First-principles data

* adsorbate-free Si(100) with buckled Si-Si dimers in a p(2×2) arrangement, S atom (bonded to 2 H, and to Si of the surface) of intact adsorbed H2S, coverage 0.85 per nm²: r2SCAN ΔSCF on r2SCAN+rVV10 geometries (remark: not checked against measurements; at best metastable, as a reacted form is lower) shift in S 2p3/2 core ionisation energy relative to sulfur attached to 2 H in H₂S gas -0.65 eV, initial-state contribution to the S 2p3/2 core-level shift relative to S bonded to 2 H in gas-phase H₂S 2.67 eV, final-state contribution to the S 2p3/2 core-level shift relative to S bonded to 2 H in gas-phase H₂S -3.32 eV
* gaseous IrI(CO)2, name: dicarbonyliodoiridium: ωB97M-V//ωB97X-D3(BJ) (remark: not checked against measurements; probably a little low, as the bonds to iodine come out too short) EA_v 1.81 eV, VDE (anion) 2.66 eV
* Si₄O₅N₂ in the amorphous state, reaction Si-O + HF → Si-F + H-O of one molecule with one Si-O bond, at one 1.64 Å bond picked for a low transition state, with the attacked Si bonded to 3 O and 1 N, and the leaving O to 2 Si at an angle of 94° to the bond: PBE0-D3(BJ) on r2SCAN+rVV10 geometries (remark: a learned potential made the glass) calculated E_g (Γ point, unreacted cell without the molecule) 5.80 eV, calculated Γ-point band gap of the supercell in the pre-reaction complex 5.87 eV, calculated gamma-point energy gap of the simulation cell at the TS geometry 5.95 eV, calculated band gap E_g of the simulation cell (Γ point, product) 5.74 eV
* HF-induced Si–H bond breaking in the silicon model cluster Si(SiH₃)(OH)₂–H in water, 3 further explicit waters, etchant at 1 mol/L, associative path: r2SCAN-D4/SMD//B3LYP-D4 (remark: this method missed its lab check) free energy of the pre-reaction complex with respect to the isolated reactants at 25 °C 8.7 kJ/mol, G_rel of the Si–F bond-forming, H-transfer transition state TS1 (25 °C, zero at separated reactants) 46.7 kJ/mol, G_rel of the intermediate (adduct, 25 °C, separated reactants as reference) 37.8 kJ/mol, free energy of the Si–H cleavage/H-transfer transition state TS2 at 25 °C relative to the reactants at infinite separation 40.6 kJ/mol, Gibbs free energy of the product complex relative to the separated reactants at 25 °C -96.9 kJ/mol